Simulation summary

[HSE06-D3(BJ) on r²SCAN+rVV10 geometries] one Br atom on free-standing monolayer 1H-WS2 with one S vacancy in the upper face (remark: r2SCAN+rVV10 missed the one such barrier measured; bonds of the sheet break open; partly strain, at r2SCAN+rVV10's lattice constant): ΔETS (permeation, pristine-sheet adatom reference) = 6.69 eV